Calculated properties

[r²SCAN+rVV10] Ag substituting for Se in free-standing monolayer 2H-MoSe2 (remark: not checked against measurements): formation energy when neutral (from fcc Ag and solid Se) = 3.28 eV
[rev-vdW-DF2//r²SCAN+rVV10] amorphous HfF4, reaction Hf* + F* + SiI4(g) → HfI* + SiFI3(g) at a top Hf atom (originally bonded to 6 F), 1.39 nm² cell (remark: not checked against measurements; one site of one small amorphous model): energy of reaction for ligand uptake = -0.13 eV
[transition-state theory on r²SCAN+rVV10] bare TiSi2 (C54) (001), reaction Ru(dmpd)2 → C14H21Ru* + H* (by C-H scission; Ru(dmpd)2 = bis(2,4-dimethylpentadienyl)ruthenium), lateral cell area 1.57 nm², under 10 Pa of gas (remark: this method missed its lab check on sticking probabilities; a higher saddle may lie on the way; crowded by its periodic images; includes a rearrangement of the surface; other bonds change too; the adsorbed molecule has a nearly broken bond; the slab has a lower form): Arrhenius activation energy referenced to the adsorbed state at 250 °C = 1.14 eV, log10 of the prefactor of the reaction from the adsorbed state in s⁻¹ at 250 °C = 11.6, log k (base 10, k in s⁻¹) for the surface reaction from the adsorbed state at 250 °C = 0.6
[DFT-r2SCAN] amorphous Ga-Zn oxide (Ga:Zn = 1:1), O atom (bonded to 2 Ga and 1 Zn; 3.61 Å from the defect) at interstitial H (charge +1; as a hydroxyl; nearest metals Ga at 2.4 Å, Ga at 2.6 Å, Zn at 2.6 Å, Zn at 2.6 Å and Zn at 2.6 Å) (remark: not checked against measurements; a learned potential made the glass; includes a lasting rearrangement of the glass; without the cell's charged background, about 0.2 eV higher per unit of positive charge; with the core hole its sign may differ): O 1s XPS binding energy shift (initial-state approximation) referenced to the mean of all O sites in the defect-free film = 0.40 eV, initial-state O 1s core-level shift (CLS) from the same atom's binding energy in the pristine structure = 0.03 eV
[scalar-relativistic r²SCAN] an isolated pair of neutral Mg and Ag atoms, lowest electronic state found: energy of the next electron configuration found above the lowest at 1.6 Å separation = 0.99 eV
[transition-state theory on r²SCAN-D4//PBE0-D3(BJ)] gas-phase reaction Y(OiPr)3 → Y(OH)(OiPr)2 + propene (remark: not checked against measurements): lg(k∞/s⁻¹) at T = 200 °C = -16.2, lg(k∞/s⁻¹) at T = 300 °C = -11.1, lg(k∞/s⁻¹) at T = 400 °C = -7.4
[DFT-r2SCAN] Sn at the Rh Σ3 (112)[1-10] symmetric tilt GB (fcc), solute replacing Rh at 0.5 Å from the GB plane, coverage of 1 atom per 0.71 nm² (remark: this method missed its lab check): energy of the segregated solute minus that of the solute on a substitutional site in bulk Rh = -0.28 eV
[ωB97M-V//ωB97X-D3(BJ)] gaseous WF5(NEt2), name: (diethylamido)pentafluorotungsten (remark: not checked against measurements; the ion is at best metastable): adiabatic ionisation energy = 8.99 eV
[transition-state theory on optB88-vdW//r²SCAN+rVV10] amorphous HfO2 with 6.7 OH per nm², reaction O-[C3H9Si]* + Hf(NMe2)4 → O-Hf(NMe2)3* + [C3H9Si]NMe2 (Hf(NMe2)4 = tetrakis(dimethylamido)hafnium) at a full inhibitor layer of hexamethyldisilazane (bound by SiMe3(NHSiMe3) + H* → SiC3H9* + SiC3H11N; 2.5 per nm²), less one molecule per cell,, 1.19 nm² cell, gas at 10 Pa (remark: not checked against measurements; from a constrained structure, not a true saddle; one patch of a glass that a learned potential made; other bonds change too; with estimated vibrations): log k (base 10, k in s⁻¹) for the surface reaction from the adsorbed state at 250 °C = -2.5
[r²SCAN+rVV10//rev-vdW-DF2] H-transfer step from adsorbed CH3CH(CH3)OH to the Mo(110) surface, CH3CH(CH3)OH* → CH3CH(CH3)O* + H* (remark: the same calculation in rev-vdW-DF2 missed its lab check): activation energy (Ea) relative to the adsorbed reactant state = 0.29 eV, Ea,app (from the gas-phase reactant) = -0.90 eV
[one-shot HSE06 on r²SCAN+rVV10 orbitals and geometries] freestanding ZrO2 membrane with (100) faces and 6 cation layers, derived from the centrosymmetric Pbcn polymorph, 2 adsorbed H2O per face per 29 Å² surface unit cell, indices based on a 5.0 × 5.6 × 5.2 Å unit cell (remark: this method missed its lab check; the Pbcn crystal isn't quite a minimum; sensitive to the arrangement of H; the k-mesh can miss a band edge): ionization energy (IE) from the bulk VBM to the mean vacuum level of the two faces = 6.99 eV
[scalar-relativistic r²SCAN] H–He pair (neutral atoms, isolated), lowest-energy spin-unrestricted solution found: number of unpaired electrons (nα − nβ) at r = 0.05 Å = 1, number of unpaired electrons (nα − nβ) at r = 0.07 Å = 1, number of unpaired electrons (nα − nβ) at r = 0.1 Å = 1, number of unpaired electrons (nα − nβ) at r = 0.125 Å = 1, number of unpaired electrons (nα − nβ) at r = 0.15 Å = 1, number of unpaired electrons (nα − nβ) at r = 0.2 Å = 1
[harmonic transition-state theory on RPBE//rev-vdW-DF2] loss of one Cl atom from adsorbed SiCl3F to the surface, forming SiCl2F* and Cl*, on Si-terminated MoSi2(112) in the tetragonal phase (remark: the reactant is unbound in this method, so this means little): log10 of the forward rate constant in s⁻¹ at 200 °C = 4.1, log10 of the forward rate constant in s⁻¹ at 300 °C = 5.5, log10 of the forward rate constant in s⁻¹ at 400 °C = 6.5
[LDA on r²SCAN+rVV10 geometries] wurtzite AlN, 180° domain wall, (10-10) wall plane, IDB*, zigzag orientation, biaxial strain ε = -4% in the plane normal to [0001] (remark: not checked against measurements): domain wall energy density = 317.4 mJ/m², domain-wall migration barrier per unit area = 811.6 mJ/m²
[transition-state theory on ωB97M-V//r²SCAN+rVV10] β-Si3N4(0001) surface terminated with 6.0 OH nm⁻² and 6.0 NH nm⁻², reaction O-H* + Ru(tmm)(CO)3 → O-Ru(CO)3(tmm·H)* (Ru(tmm)(CO)3 = tricarbonyl(trimethylenemethane)ruthenium) at a full inhibitor layer of (dimethylamino)trimethylsilane (bound by SiMe3(NMe2) + H* → SiC3H9* + C2H7N; 2.0 per nm²), less one molecule per cell,, lateral cell area 1.50 nm², under 10 Pa of gas (remark: not checked against measurements; the product can fall back, so it assumes a further step that takes 1 s; the slab has a lower form; with estimated vibrations): log10 of the net turnover frequency in s⁻¹ at 150 °C, neglecting competing reactions = -9.7, log10 of the net turnover frequency in s⁻¹ at 250 °C, neglecting competing reactions = -8.7, log10 of the net turnover frequency in s⁻¹ at 350 °C, neglecting competing reactions = -9.5
[DFT-r2SCAN] amorphous indium gallium oxide with an atomic In:Ga ratio of 2:1, O atom (bonded to 2 In and 1 Ga; 3.22 Å from the defect) at interstitial H (charge -1; as H on metal; nearest metals In at 1.9 Å, In at 2.0 Å, In at 2.4 Å, Ga at 2.7 Å and Ga at 3.2 Å) (remark: not checked against measurements; a learned potential made the glass; usually not the lowest form at this charge; without the cell's charged background, about 0.2 eV higher per unit of positive charge; with the core hole its sign may differ): O 1s XPS binding energy shift (initial-state approximation) referenced to the mean of all O sites in the defect-free film = -0.54 eV, initial-state O 1s core-level shift (CLS) from the same atom's binding energy in the pristine structure = 0.09 eV